Q: What does DFT-r2SCAN give for Ba2GeO2S2 (P21/m)?
A: The electron polaron coupling constant α is 2.69, the binding energy of the electron polaron is 95 meV, the effective mass of the electron polaron is 1.1 m₀, the Fröhlich coupling constant α for holes is 4.69, the binding energy of the hole polaron is 173 meV and the mean energy of the longitudinal polar phonons is 34 meV.

Task: estimate the r²SCAN with spin–orbit coupling result for p-type carriers in monoclinic Cd2Ge2AsP3 (C2) (remark: The undoped crystal's own electrons and holes change the coefficient by 10 μV/K or more up to 10¹⁸ per cm³ at 900 K, and the second set's often at heavier doping and lower temperature too. Those values hang on the gap, and on giving electrons and holes the same relaxation time. r2SCAN usually makes a gap too narrow. HSE06 gives these bands a gap of 1.34 eV).
Answer: thermoelectric power at 900 K and a carrier density of 1e+18 cm⁻³ 629 uV/K, thermoelectric power at 900 K and a carrier density of 1e+19 cm⁻³ 447 uV/K, thermoelectric power at 900 K and a carrier density of 1e+20 cm⁻³ 266 uV/K and thermoelectric power at 900 K and a carrier density of 1e+21 cm⁻³ 125 uV/K

Task: estimate the DFT-r2SCAN result for cubic perovskite NbBaO3.
Answer: mean Ba on-site force constant 99 N/m, mean Nb on-site force constant 373 N/m and mean O on-site force constant 164 N/m

Q: What does r²SCAN+rVV10 give for orthorhombic BiCaLi (Pnma)?
A: The one-dimensional rms displacement of Li atoms at 0 K is 0.093 angstrom, the one-dimensional rms displacement of Ca atoms at 0 K is 0.056 angstrom and the one-dimensional rms displacement of Bi atoms at 0 K is 0.036 angstrom.